Computed values

| Crystal | Space group | System | Functional | Result |
|---|---|---|---|---|
| SnSe | P3m1 | under biaxial strain of -1.2% in the (0001) plane | LDA | density of states within about 0.2 eV of the Fermi energy 0.078 states/eV per atom |
| AlAuLiCa | Cmc21 | - | r2SCAN+SOC | density of states within about 0.2 eV of the Fermi energy 0.410 states/eV per atom |
| YSm2Zn | P4mm | in the unit cell of MgSm2Y | PBEsol+SOC | density of states within about 0.2 eV of the Fermi energy 4.543 states/eV per atom; largest local spin magnetic moment μ_spin 5.676 μ_B; maximum on-site orbital magnetic moment (absolute value) 1.665 μ_B |
| PtNiGe2Si2 | R-3m | - | PBEsol | density of states within about 0.2 eV of the Fermi energy 0.336 states/eV per atom |
| Ni2Sc2Ge | Immm | under biaxial strain of +2% in the (010) plane | PBEsol | density of states within about 0.2 eV of the Fermi energy 0.752 states/eV per atom; strain-induced change in total energy 8.338 meV atom⁻¹; average in-plane normal stress (+ tensile, − compressive) 4.291 GPa |
| PtIrPr | Imma | - | r²SCAN | density of states within about 0.2 eV of the Fermi energy 0.924 states/eV per atom; near-EF spin polarization 38.72 %; largest local spin magnetic moment μ_spin 1.995 μ_B |
| Y3ScC2Te2 | P3m1 | on the lattice of Y3ScC2Se2 | optB88-vdW | density of states within about 0.2 eV of the Fermi energy 0.154 states/eV per atom |
| RuIrW2 | I4/mmm | in the unit cell of W2IrCo | PBEsol | density of states within about 0.2 eV of the Fermi energy 0.707 states/eV per atom; average electron speed at the Fermi level 6.679 10⁵ m/s |
| Ni2ZnSb | Fm-3m | - | MS2 | density of states within about 0.2 eV of the Fermi energy 0.344 states/eV per atom; average electron speed at the Fermi level 7.159 10⁵ m/s |
| GeB | Iba2 | in the unit cell of GeC | PBEsol | density of states within about 0.2 eV of the Fermi energy 0.300 states/eV per atom |
| Y3GaSe2 | Immm | - | optB88-vdW | density of states within about 0.2 eV of the Fermi energy 0.241 states/eV per atom |
| Ga2AlAsBi2 | P3m1 | in the unit cell of Ga2AlAsSb2 | HSE06 | density of states within about 0.2 eV of the Fermi energy 0.035 states/eV per atom |
| LaZn | Imma | - | HSE06 | density of states within about 0.2 eV of the Fermi energy 0.730 states/eV per atom; average electron speed at the Fermi level 4.150 10⁵ m/s |
| NiZn8 | I4/mmm | on the lattice of NiAg8 | LDA | density of states within about 0.2 eV of the Fermi energy 0.433 states/eV per atom |
| MoW2Ta3 | P4/mmm | - | r²SCAN | density of states within about 0.2 eV of the Fermi energy 0.733 states/eV per atom; direction-averaged Drude plasma frequency 7.712 eV; bare in-plane plasma frequency ωp,ab 7.912 eV; free-carrier plasma energy in the c direction 7.293 eV; ρ0λ averaged over transport directions 6.635 10⁻¹⁶ Ω m²; ρλ figure of merit for basal-plane transport 6.327 10⁻¹⁶ Ω m² |
| In6Zr | Fm-3m | - | AM05 | density of states within about 0.2 eV of the Fermi energy 0.515 states/eV per atom |